| compound | case | functional | remark | result |
|---|---|---|---|---|
| homogeneous gas reaction in which ScBr3 and AlH(CH3)2 swap ligands to yield ScHBr2 and Al(CH3)2Br | - | ωB97M-V//ωB97X-D3(BJ) | not checked against measurements | reaction enthalpy at 298 K 43.4 kJ/mol; Gibbs energy of reaction at 100 °C and 1 bar 37.6 kJ/mol; Gibbs energy of reaction at 200 °C and 1 bar 35.3 kJ/mol; Gibbs energy of reaction at 300 °C and 1 bar 33.0 kJ/mol; Gibbs energy of reaction at 400 °C and 1 bar 30.5 kJ/mol |
| gas-phase reaction Al(CH3O)(CH3)2 → Al(CH3O)(CH3) + CH3 | - | optB88-vdW//PBE0-D3(BJ) | not checked against measurements | reaction enthalpy at 298 K 324.2 kJ/mol |
| gas-phase reaction Pt(CH2CHCH2)2 → PtH(CH2CHCH2) + CH2CCH2 | - | ωB97M(2)//PBE0-D3(BJ) | not checked against measurements | reaction enthalpy at 298 K 287.2 kJ/mol |
| the gas-phase reaction HfCpCl3 + SiF(OH)(OSiH3)2 → Hf(OSiF(OSiH3)2)CpCl2 + HCl | second reactant: a molecular model of a silanol beside a fluoride; surface modeled: silica | PBE0-D3(BJ)//ωB97X-D3(BJ) | not checked against measurements | reaction enthalpy at 298 K -4.4 kJ/mol |
| the gas-phase reaction Nb(OEt)5 + H2 → NbH(OEt)4 + EtOH | - | ωB97M(2)//PBE0-D3(BJ) | not checked against measurements | reaction enthalpy at 298 K 117.8 kJ/mol |
| the gas-phase reaction Si(NHEt)(NMe2)3 → Si(NH2)(NMe2)3 + C2H4 | - | r2SCAN-D4//PBE0-D3(BJ) | not checked against measurements | reaction enthalpy at 298 K 73.2 kJ/mol |
| gas-phase oxidative addition RhCp + SiH2Cl2 → RhH(SiHCl2)Cp | - | PBE0-D3(BJ)//ωB97X-D3(BJ) | the same calculation in ωB97M-V missed its lab check on transition metals' reaction enthalpies | reaction enthalpy at 298 K -218.1 kJ/mol |
| gas-phase reaction HBr → Br + H | - | ωB97M-V//PBE0-D3(BJ) | not checked against measurements | reaction enthalpy at 298 K 355.1 kJ/mol |
| gas-phase reaction Ir(EtCp)(chd) + H2 → IrH(chd) + EtCpH | chd: 1,3-cyclohexadiene | PBE0-D3(BJ) | not checked against measurements | reaction enthalpy at 298 K 246.9 kJ/mol; reaction entropy at 298 K and 1 bar 82 J/(mol K) |
| gas-phase reaction Al(CH3CH(CH2)CH3)2(CH3) → AlH(CH3CH(CH2)CH3)(CH3) + CH3C(CH2)CH3 | - | rev-vdW-DF2//PBE0-D3(BJ) | the same calculation in ωB97M-V missed its lab check | reaction enthalpy at 298 K 93.0 kJ/mol |
| gas-phase reaction CH3CH2OH + SiH(OSiH3)3 → H2 + Si(OSiH3)3(OCH2CH3) | second reactant: a molecular model of a hydride; surface modeled: silica | r2SCAN-D4//ωB97X-D3(BJ) | not checked against measurements | reaction enthalpy at 298 K -120.0 kJ/mol |
| Zn(C2H5)2 + HN(CH3)2 → Zn(N(CH3)2)(C2H5) + C2H6 (protonolysis, gas phase) | - | ωB97M-V//ωB97X-D3(BJ) | - | reaction enthalpy at 298 K -41.3 kJ/mol; Gibbs energy of reaction at 100 °C and 1 bar -37.0 kJ/mol; Gibbs energy of reaction at 200 °C and 1 bar -35.6 kJ/mol; Gibbs energy of reaction at 300 °C and 1 bar -34.1 kJ/mol; Gibbs energy of reaction at 400 °C and 1 bar -32.6 kJ/mol |
| gas-phase ligand-exchange pathway from Ir(acac)(CO)2 + BH3 to IrH(CO)2 + BH2OC(CH3)(CHC(CH3)(O)) | acac: acetylacetonate | PBE0-D3(BJ)//ωB97X-D3(BJ) | not checked against measurements | reaction enthalpy at 298 K 1.7 kJ/mol |
| gas-phase reaction V(OEt)4 → V(OH)(OEt)3 + C2H4 | - | ωB97M(2)//PBE0-D3(BJ) | not checked against measurements | reaction enthalpy at 298 K 69.9 kJ/mol |
| gas-phase reaction CF2CCHC(CF2)OH → CF2CCCCF2 + H2O | - | CCSD(T)//PBE0-D3(BJ) | not checked against measurements | reaction enthalpy at 298 K 126.3 kJ/mol |
| gas-phase reaction Zn(OMe)2 → ZnH(OMe) + HCHO | - | PBE0-D3(BJ) | not checked against measurements | reaction enthalpy at 298 K 106.3 kJ/mol; reaction entropy at 298 K and 1 bar 147 J/(mol K) |
| the gas-phase oxygen transfer CoCp(CO) + N2O → CoOCp(CO) + N2 | - | ωB97M-V//ωB97X-D3(BJ) | this method missed its lab check on transition metals' reaction enthalpies; a species has a lower, rearranged form | reaction enthalpy at 298 K -123.7 kJ/mol; Gibbs energy of reaction at 100 °C and 1 bar -121.7 kJ/mol; Gibbs energy of reaction at 200 °C and 1 bar -121.3 kJ/mol; Gibbs energy of reaction at 300 °C and 1 bar -121.1 kJ/mol; Gibbs energy of reaction at 400 °C and 1 bar -120.8 kJ/mol |
| the gas-phase reaction Sn(NEtMe)4 + H2S → Sn(NEtMe)3(SH) + HNEtMe | - | ωB97M(2)//PBE0-D3(BJ) | not checked against measurements | reaction enthalpy at 298 K -64.8 kJ/mol |
| gas-phase reaction CoCp(cod) + NH3 → Co(NH2)(cod) + CpH | cod: 1,5-cyclooctadiene | CCSD(T)//PBE0-D3(BJ) | not checked against measurements; a ground state's spin is unsure | reaction enthalpy at 298 K 232.0 kJ/mol |
| gas-phase reaction InMe2(OiPr) + NH3 → InMe(NH2)(OiPr) + CH4 | - | CCSD(T)//PBE0-D3(BJ) | not checked against measurements | reaction enthalpy at 298 K -31.7 kJ/mol |
| gas-phase reaction CaCp2 + H2O → CaCp(OH) + CpH | - | PBE0-D3(BJ) | not checked against measurements | reaction enthalpy at 298 K 67.5 kJ/mol; reaction entropy at 298 K and 1 bar 24 J/(mol K) |
| gas-phase reaction Al(N(CH3)2)2(CH3O) → Al(N(CH3)2)(CH3O) + N(CH3)2 | - | CCSD(T)//PBE0-D3(BJ) | not checked against measurements | reaction enthalpy at 298 K 383.1 kJ/mol |
| gas-phase reaction HiPr-amd → CH3CH(CH3)NC(CH3)NC(CH3)CH3 + H2 | HiPr-amd: N,N'-diisopropylacetamidine | ωB97M-V//PBE0-D3(BJ) | not checked against measurements | reaction enthalpy at 298 K 104.4 kJ/mol |
| silylation channel of the gas-phase NbF5 + Si2Cl6 reaction leading to Nb(SiCl3)F4 + SiCl3F | - | CCSD(T)//ωB97X-D3(BJ) | not checked against measurements | reaction enthalpy at 298 K 12.7 kJ/mol |
| homogeneous gas reaction in which BBr3 and AlH(CH3)2 swap ligands to yield BHBr2 and Al(CH3)2Br | - | PBE0-D3(BJ)//ωB97X-D3(BJ) | not checked against measurements | reaction enthalpy at 298 K -107.6 kJ/mol |
| gas-phase insertion MoH2Cp2 + SiH2 → MoH(SiH3)Cp2 | - | PBE0-D3(BJ)//ωB97X-D3(BJ) | the same calculation in ωB97M-V missed its lab check on transition metals' reaction enthalpies | reaction enthalpy at 298 K -283.4 kJ/mol |
| gas-phase reaction BH2(NHMe) → BH3 + HN=CH2 | - | ωB97M-V//PBE0-D3(BJ) | not checked against measurements | reaction enthalpy at 298 K 268.5 kJ/mol; Gibbs energy of reaction at 298 K and 1 bar 225 kJ/mol; Gibbs energy of reaction at 500 K and 1 bar 194 kJ/mol; Gibbs energy of reaction at 700 K and 1 bar 165 kJ/mol |
| formation of CrO(OH)2Cl2 from CrO2Cl2 and H2O via gas-phase addition | - | PW6B95-D3(BJ)//ωB97X-D3(BJ) | not checked against measurements | reaction enthalpy at 298 K 83.5 kJ/mol |
| gas-phase reaction AlH2(acac) → AlH2 + acac | acac: acetylacetonate | rev-vdW-DF2//PBE0-D3(BJ) | not checked against measurements | reaction enthalpy at 298 K 550.6 kJ/mol |
| gas-phase reaction CH3N(CH3)CH2CHNCH3 → HN(CH3)2 + CH3NCCH2 | - | r2SCAN+rVV10//PBE0-D3(BJ) | not checked against measurements | reaction enthalpy at 298 K 89.7 kJ/mol |
| gas-phase reaction Al(CH3CH(CH2)CH3)2(EtCp) → Al(CH3CH(CH2)CH3)(EtCp) + CH3CH(CH2)CH3 | - | r2SCAN+rVV10//PBE0-D3(BJ) | not checked against measurements | reaction enthalpy at 298 K 281.8 kJ/mol |
| gas-phase reaction TaCl4(OEt) → TaHCl4 + MeCHO | - | PBE0-D3(BJ) | not checked against measurements | reaction enthalpy at 298 K 221.4 kJ/mol; reaction entropy at 298 K and 1 bar 167 J/(mol K) |